First-principles data

r2SCAN run on cubic Ni2PdSe4 (Fd-3m) finished: volume-specific absorption cross-section σ_abs/V of a small sphere in H₂O (400–700 nm) = 20 μm²/μm³, volume-specific absorption cross-section σ_abs/V of a small sphere in H₂O (700–1350 nm) = 5.8 μm²/μm³
r2SCAN run on orthorhombic Zr11Fe4Zn9 (Cmmm) finished: J_s = 0.13 T, spin polarisation P(E_F) = 15 %
r2SCAN run on orthorhombic Sc2InAl2 (Cmmm) finished: real part of the dielectric function at 633 nm = 2.0, imaginary part of the dielectric constant at a wavelength of 633 nm = 21
r2SCAN shifted to the HSE06 gap run on ZnSeO4 (Pnma) finished: long-wavelength index of refraction = 1.80, ε_∞ = 3.24, refractive index n (λ = 589 nm) = 1.83, birefringence in the long-wavelength limit = 0.027, Δn at 589 nm = 0.026, Abbe number = 45